Calculated properties

Compound, Symmetry, Method, Remark, top zone-centre optical mode [cm-1]
AlW5Ta6, "Immm, orthorhombic", EAM (force field), without LO-TO splitting, 289